Calculated properties

Within r²SCAN, PdCoSn$_6$ (R$\bar{3}$) is found to have a density of states within about 0.2 eV of the Fermi level of 0.595 states/eV per atom. Co$_2$NiGa (P4/mmm) was studied in HSEsol, where its magnetic moment equals 1.0 μB per atom. Ru$_7$Al (Fm$\bar{3}$m) (applied [110]–[001] shear of +4.5%) was studied in GGA-PBEsol, where its shear stress equals 8.486 GPa. HfIrSn (P$\bar{6}$2m) was studied in DFT-LDA (remark: doubtful: it includes the strain energy of another functional's geometry), where its formation energy equals -0.7 eV per atom. Within DFT-LDA, K$_2$ZrTaN$_6$ (Fm$\bar{3}$m) is found to have a computed band gap of 0.0 eV. Within r2SCAN+rVV10, ZrVS$_2$Se$_2$ (P$\bar{3}$m1) is found to have a density of states within about 0.2 eV of the Fermi level of 0.297 states/eV per atom, a spin polarisation near the Fermi level of 78.49 % and a largest spin moment on one atom of 1.372 μB. In$_2$Al$_2$AsSb$_3$ (Fmm2) was studied in PET-OMat-S (machine-learned potential), where its elastic Debye temperature equals 238.0 K. Within OFR2, ordered HgSe$_{0.75}$Te$_{0.25}$ (R3m) (under biaxial strain of +2% in the (0001) plane, other dimensions fixed) is found to have an energy relative to the unstrained cell of 7.675 meV/atom and a mean in-plane stress, positive in tension of 1.990 GPa. Within GGA-PBEsol, ScZrBi (P4/nmm) is found to have a lowest optical phonon at the zone centre (negative if imaginary) of 63.65 cm⁻¹. C$_{14}$H$_{20}$MnN$_2$S$_{10}$ (P$\bar{1}$) was studied in rVV10 (remark: doubtful), where its electron effective mass equals 3.44 electron masses. Within mBJ+SOC, LiTaO3 (Pm-3m) is found to have an electron effective mass of 0.51 electron masses. Within HSE, AgNaZn$_3$O$_4$ (Cm) is found to have a computed smallest direct gap of 1.849 eV. Within PET-OMAD-S (machine-learned potential), Li$_2$CdSi (F$\bar{4}$3m) is found to have a shear modulus (Hill average) of 26.19 GPa, a Young's modulus (Hill average) of 67.20 GPa, an elastic constant C11 of 64.58 GPa, an elastic constant C12 of 45.08 GPa, an elastic constant C44 of 49.45 GPa and a Poisson's ratio (Hill average) of 0.283. CuScSeTe (R3m) (on the lattice of CuGaSeTe) was studied in GGA-PBEsol, where its density of states within about 0.2 eV of the Fermi level equals 0.381 states/eV per atom. Within HSE06@PBE, CuPt-ordered Ga2PAs (R3m) (at 2 GPa) is found to have a computed smallest direct gap of 1.929 eV. As measured, GaP0.5As0.5 (alloy, F-43m) has a smallest direct gap of 2.04 eV (polycrystal, 1e+17 carriers per cm³, 300 K, electroreflectance). Within GGA-PBEsol, Ti$_2$Cu$_3$ (P4/nmm) ((001)-plane biaxial strain: +1.2%) is found to have a density of states within about 0.2 eV of the Fermi level of 0.486 states/eV per atom, a spin polarisation near the Fermi level of -1.81 %, a largest spin moment on one atom of 0.232 μB, an energy relative to the unstrained cell of 2.804 meV/atom and a mean in-plane stress, positive in tension of 2.765 GPa. ordered Mg$_{0.5}$Zn$_{0.5}$S (P$\bar{4}$m2) ((001)-plane biaxial strain: +1.5%) was studied in GGA-PBEsol, where its volume equals 21 Å³ per atom. Within HISS, HfMo$_5$ (Cmmm) is found to have a volume of 16 Å³ per atom. Within MS-PBEl, TaPtGe (P21/m) is found to have a density of states within about 0.2 eV of the Fermi level of 0.360 states/eV per atom. ZnMn$_2$GeO$_6$ (R3) was studied in GGA-PBEsol, where its magnetic moment equals 0.2 μB per atom. Within PET-OMAD-S+D3(BJ) (machine-learned potential), SiH$_8$ (I$\bar{4}$m2) (at 2 GPa) is found to have a lowest optical phonon at the zone centre (negative if imaginary) of -36.96 cm⁻¹. FeCo$_8$ (I4/mmm) (under uniaxial strain of +2% in the [100] direction) was studied in PET-OMat-S (machine-learned potential), where its energy relative to the unstrained cell equals 2.832 meV/atom and its uniaxial stress, positive in tension equals 3.966 GPa. PbGe$_3$ (P$\bar{4}$m2) ((110)-plane biaxial strain: -1%) was studied in BLYP, where its density of states within about 0.2 eV of the Fermi level equals 0.186 states/eV per atom, its mean Fermi velocity equals 5.720 10⁵ m/s, its energy relative to the unstrained cell equals 1.044 meV/atom and its mean in-plane stress, positive in tension equals -0.612 GPa. Within r²SCAN, Nb$_2$CrMn$_3$Ir$_6$ (C2/m) (remark: doubtful: it relaxed to a cell whose proportions differ from the given one's by over 8%) is found to have a magnetic moment of 1.3 μB per atom. Sr10N4SeS3 (P1) was studied in HSE12s+SOC, where its computed smallest direct gap equals 1.754 eV and its hole mass (harmonic mean over directions) equals 2.021 m_e. Within PET-MAD-S 1.6 (machine-learned potential), Ru$_3$In$_2$B$_2$ (Cmmm) is found to have a formation energy of -0.1 eV per atom. Within CAM-B3LYP, CdAuF5 (P-1) (-1.5% biaxial strain in the (001) plane) is found to have a computed band gap of 7.5 eV. Within PET-MAD-S 1.6 (machine-learned potential), Pt$_3$AuAs$_8$ (R$\bar{3}$) is found to have a formation energy of -0.4 eV per atom. Sc$_2$Fe$_2$CoAl (C2/m) ((100)-plane biaxial strain: +2%) was studied in PBEsol+DMFT, where its largest lasting moment of a d shell in the paramagnet equals 1.186 μB, its largest instantaneous moment of a d shell equals 2.053 μB and its mass enhancement of the quasiparticles equals 2.472. Within r²SCAN, Sc$_2$GeO$_5$ (C2/c) (uniaxial ε_[010] = +2%, ε$_⊥$ = 0) (remark: doubtful) is found to have a hole mass (harmonic mean over directions) of 2.830 m_e. SrCu$_2$O$_3$ (Cmmm) was studied in BEEF-vdW, where its density of states within about 0.2 eV of the Fermi level equals 0.344 states/eV per atom. Within HSE, Mg$_2$Cd$_8$S$_6$TeSe$_3$ (Pm) (at 4 GPa) is found to have a computed smallest direct gap of 1.872 eV.